Q: What does HSE06 give for Zn2SnGeN4 (Pmn2_1) (+1.5% equibiaxial strain in (010))?
A: The d_max from Zn to its first coordination shell is 2.087 Å and the strain along the (010) plane normal is -1.040 %.